Simulation summary

## amorphous SiO2 with 4.1 OH per nm², etch step (*O)2Si(OH)2 + H2O(g) → (*O)Si(OH)3 + *OH (H2O breaking the Si-O back bond), at a site where one Si atom starts bonded to O at 1.60, O at 1.63, O at 1.64, O at 1.64 Å, 1.45 nm² cell
r²SCAN+rVV10 results
remark: one patch of a glass that a learned potential made; one site of one small amorphous model; the surface is metastable, as it has a lower form
ΔZPE of activation from the adsorbed state: -0.05 eV
difference in zero-point vibrational energy between the transition state and the separated reactants: 0.04 eV
zero-point energy change upon adsorption prior to reaction: 0.09 eV

## otherwise clean GaP(001) with the (2×4) mixed-dimer reconstruction, reaction C2H5* → H* + C2H4(g) (β-hydride elimination; the group's β H atom goes to a surface P atom that is bonded to its site) at the two atoms of one dimer (Ga-C2H5 and bare P), 2.36 nm² slab cell
r²SCAN+rVV10 results
ΔZPE‡: -0.19 eV
ZPE correction to the reaction energy, with separated products as the final state: -0.15 eV

## clean Si0.25Ge0.75(001)-2×1, strained to the lattice of Si (−3.0%), reaction GeH4(g) → GeH3* + H* (dissociative adsorption) at the two atoms of one dimer (bare Si and bare Si), 2.36 nm² cell
r²SCAN+rVV10 results
remark: one random arrangement of the alloy; other bonds change too; the saddle covers only part of the step
zero-point vibrational energy (ZPVE) correction to the barrier height, measured from the adsorbed state: -0.07 eV
change in the transition-state energy on including ZPE, versus separated reactants: -0.04 eV

## Al(111) with a terrace Cl coverage of 5.4 nm⁻², etch step *AlCl + *Cl → AlCl2(g) (the Al is an adatom, and takes Cl from the terrace), lateral cell area of 1.10 nm²
r²SCAN+rVV10 results
remark: another form of the site takes a further ligand with no barrier; the saddle may be that of another motion
zero-point energy correction to the barrier height: 0.00 eV

## Si(111):H with one H per top Si, etch step (*Si)3SiH + HCl(g) → (*Si)3SiCl + H2(g) (HCl replacing H), lateral cell area of 1.15 nm²
r²SCAN+rVV10 results
ΔZPE of activation from the adsorbed state: -0.03 eV
difference in zero-point vibrational energy between the transition state and the separated reactants: -0.01 eV
zero-point energy change upon adsorption prior to reaction: 0.02 eV
ΔZPE of reaction (separated reactants → separated products): -0.08 eV

## 4H-SiC(0001) with single-bilayer steps and hydrogen passivation everywhere but the reaction site, reaction SiH2(g) + CH3* → CH2(SiH3)* (insertion in a surface bond) at a surface C atom at a step's edge, neighbouring C site occupied by H, cell area 2.62 nm²
r²SCAN+rVV10 results
zero-point vibrational energy (ZPVE) correction to the barrier height, measured from the adsorbed state: -0.09 eV

## (0001) surface of β-Si₃N₄ covered by 6.0 NH₂ and 6.0 NH per nm², reaction N-H* + Ta(NtBu)(NEt2)3 → N-Ta(NtBu)(NEt2)2* + HNEt2 (first ligand exchange), 1.50 nm² slab cell
r²SCAN+rVV10 results
zero-point vibrational energy (ZPVE) correction to the barrier height, measured from the adsorbed state: -0.10 eV
change in the transition-state energy on including ZPE, versus separated reactants: -0.10 eV
ZPE shift of the initial-state adsorption energy (before reaction): 0.00 eV
ΔZPE of reaction (separated reactants → separated products): 0.01 eV

## AlN(10-10), with one NH2 on each top Al and one H on each top N, reaction N-AlEt2* + NH3 + NH3 → N-AlEt(NH2)* + C2H6 + NH3 (co-reactant's ligand exchange; following N-H* + AlEt3 → N-AlEt2* + C2H6; the grafted Al is bonded to one N and one NH2 of the surface), 0.93 nm² cell
r²SCAN+rVV10 results
zero-point vibrational energy (ZPVE) correction to the barrier height, measured from the adsorbed state: -0.06 eV
change in the transition-state energy on including ZPE, versus separated reactants: 0.08 eV
zero-point correction to the co-adsorption energy of both molecules before reaction: 0.14 eV
ΔZPE of reaction (separated reactants → separated products): 0.06 eV

## otherwise H-covered Ge(001)-2×1, with its top layer of Si, reaction Cl* + H* → HCl(g) (recombinative desorption) with one atom from each of two neighbouring top atoms that aren't dimerised (SiH-Cl and SiH-H), 2.56 nm² cell
r²SCAN+rVV10 results
ΔZPE‡: -0.09 eV
ZPE correction to the reaction energy, with separated products as the final state: -0.07 eV

## clean GaAs(001)-c(4×4)β, reaction Ga(CH3)3(g) → Ga(CH3)2* + CH3* (dissociative adsorption) at the two atoms of one dimer (bare As and bare As), the dimer is the middle one of its block, 1.28 nm² cell
r²SCAN+rVV10 results
zero-point vibrational energy (ZPVE) correction to the barrier height, measured from the adsorbed state: 0.01 eV
change in the transition-state energy on including ZPE, versus separated reactants: 0.05 eV
ZPE shift of the initial-state adsorption energy (before reaction): 0.04 eV
zero-point energy correction to the reaction energy from the separated reactants to the product: 0.10 eV

## otherwise hydrogen-terminated Ge(110) surface, reaction Ge2H6(g) → GeH3* + GeH3* (dissociative adsorption) at two bonded surface atoms (bare Ge and bare Ge), 1.36 nm² slab cell
r²SCAN+rVV10 results
zero-point vibrational energy (ZPVE) correction to the barrier height, measured from the adsorbed state: -0.06 eV
change in the transition-state energy on including ZPE, versus separated reactants: -0.06 eV
ZPE shift of the initial-state adsorption energy (before reaction): 0.00 eV

## bare Cu(111) facet, reaction Ti(NMe2)4 → Ti(NMe2)3* + NMe2* (dissociative adsorption), 0.88 nm² slab cell
r²SCAN+rVV10 results
remark: crowded by its periodic images
zero-point vibrational energy (ZPVE) correction to the barrier height, measured from the adsorbed state: -0.04 eV
change in the transition-state energy on including ZPE, versus separated reactants: -0.03 eV

## non-crystalline Al₂O₃ with 7.2 F atoms per square nanometre, ligand transfer F* + Hacac → acac* + HF, which hands acac to a top Al atom (originally bonded to 2 O and 2 F), lateral cell area of 1.11 nm²
r²SCAN+rVV10 results
remark: one patch of a glass that a learned potential made; the surface is metastable, as it has a lower form
ΔZPE of activation from the adsorbed state: -0.14 eV
difference in zero-point vibrational energy between the transition state and the separated reactants: -0.05 eV
zero-point energy change upon adsorption prior to reaction: 0.09 eV
ΔZPE of reaction (separated reactants → separated products): -0.04 eV

## hydroxylated m-HfO₂(1̄11) with 2.3 terminal and 2.3 bridging OH groups per nm², reaction O-H* + SiPh(OMe)3 → O-SiPh(OMe)2* + MeOH (first ligand exchange), 1.31 nm² slab cell
r²SCAN+rVV10 results
remark: the saddle covers only a later part of the step
ZPE correction to Ea (initial state of the path as reference): -0.06 eV
change in the transition-state energy on including ZPE, versus separated reactants: -0.04 eV

## hydroxylated TiO₂ (anatase) (001), 4.7 terminal OH/nm^2, reaction O-Ti(OiPr)3* + H2O → O-Ti(OH)(OiPr)2* + iPrOH (co-reactant's ligand exchange; following O-H* + Ti(OiPr)4 → O-Ti(OiPr)3* + iPrOH; the grafted Ti is bonded to one O and one OH of the surface), 1.28 nm² slab cell
r²SCAN+rVV10 results
remark: other bonds change too; the saddle covers only a later part of the step
zero-point vibrational energy (ZPVE) correction to the barrier height, measured from the adsorbed state: -0.09 eV
change in the transition-state energy on including ZPE, versus separated reactants: 0.02 eV

## Mo(110) with a half-monolayer (2×1) array of O adatoms in 3-fold hollow positions, reaction H2S → SH* + H* (dissociative adsorption), 1.12 nm² slab cell
r²SCAN+rVV10 results
zero-point vibrational energy (ZPVE) correction to the barrier height, measured from the adsorbed state: -0.10 eV
change in the transition-state energy on including ZPE, versus separated reactants: -0.01 eV
ZPE shift of the initial-state adsorption energy (before reaction): 0.08 eV
zero-point energy correction to the reaction energy from the separated reactants to the product: 0.15 eV

## Nb(110) with a terrace F coverage of 7.3 nm⁻², etch step *NbF3 + *F → NbF4(g) (the Nb is an adatom, and takes F from the terrace), lateral cell area of 1.23 nm²
r²SCAN+rVV10 results
remark: the saddle may be that of another motion
zero-point energy correction to the barrier height: -0.03 eV

## Co(0001) with 4.8 I per nm² on its terrace, etch step *CoI + *I → CoI2(g) (the Co is an adatom, and takes I from the terrace), 0.84 nm² cell
r²SCAN+rVV10 results
remark: other bonds change too
change in activation energy on including zero-point energy, with the barrier taken from the path's initial configuration: -0.01 eV

## SnF₄(001) facet, ligand transfer F* + BCl3 → Cl* + BFCl2, which hands Cl to a top Sn atom (originally bonded to 6 F), lateral cell area of 1.65 nm²
r²SCAN+rVV10 results
ΔZPE of activation from the adsorbed state: 0.00 eV
difference in zero-point vibrational energy between the transition state and the separated reactants: 0.02 eV
zero-point energy change upon adsorption prior to reaction: 0.02 eV
ΔZPE of reaction (separated reactants → separated products): 0.02 eV

## fluorinated w-ZnO(101̄0) (11.9 F/nm²), ligand transfer F* + SiCl2(CH3)2 → Cl* + SiFCl(CH3)2, which hands Cl to a top Zn atom (originally bonded to 4 F and 1 O), lateral cell area of 1.34 nm²
r²SCAN+rVV10 results
remark: the surface is metastable, as it has a lower form
ΔZPE of activation from the adsorbed state: 0.00 eV
difference in zero-point vibrational energy between the transition state and the separated reactants: 0.03 eV
zero-point energy change upon adsorption prior to reaction: 0.02 eV
ΔZPE of reaction (separated reactants → separated products): 0.00 eV

## α-AlF3(01-12) with one added AlF3 unit, ligand transfer F* + Si(CH3)4 → CH3* + SiF(CH3)3, which hands CH3 to the added Al atom (originally bonded to 5 F), 1.92 nm² cell
r²SCAN+rVV10 results
ΔZPE of activation from the adsorbed state: -0.05 eV
difference in zero-point vibrational energy between the transition state and the separated reactants: -0.05 eV
zero-point energy change upon adsorption prior to reaction: 0 eV

## clean InP(110) surface, reaction Al(CH3)3(g) → Al(CH3)2* + CH3* (dissociative adsorption; Al(CH3)2 goes to the P atom and CH3 to the In atom) at two bonded surface atoms (bare In and bare P), periodic cell with a 1.47 nm² cross section
r²SCAN+rVV10 results
ΔZPE (adsorbed reactants → transition state): -0.02 eV
vibrational zero-point contribution to the saddle-point energy relative to the reactants at infinite separation: 0.05 eV
ZPE(adsorbed pre-reaction complex) − ZPE(separated reactants): 0.06 eV
zero-point correction to the reaction energy (from the separated reactants to the product): 0.05 eV

## Pt(111) with a terrace F coverage of 0.9 nm⁻², etch step *Pt + *F → PtF(g) (the Pt is an adatom, and takes F from the terrace), lateral cell area of 1.07 nm²
r²SCAN+rVV10 results
remark: another form of the site takes a further ligand with no barrier; its electronic state is in doubt; the saddle may be that of another motion
zero-point energy correction to the barrier height: -0.01 eV

## otherwise adsorbate-free GaN(101̄0) slab with an applied in-plane strain of −3.0%, reaction CH3* + H* → CH4(g) (recombinative desorption) at two bonded surface atoms (Ga-CH3 and N-H), 1.24 nm² slab cell
r²SCAN+rVV10 results
ΔZPE‡: -0.16 eV
ZPE correction to the reaction energy, with separated products as the final state: -0.08 eV

## OH-covered a-InGaZnO₄ with 6.9 OH sites per nm², reaction O-H* + BCl3 → O-BCl2* + HCl (first ligand exchange), periodic cell with a 1.16 nm² cross section
r²SCAN+rVV10 results
remark: one patch of a glass that a learned potential made; other bonds change too; the saddle covers only part of the step
ΔZPE (adsorbed reactants → transition state): 0.02 eV
vibrational zero-point contribution to the saddle-point energy relative to the reactants at infinite separation: 0.04 eV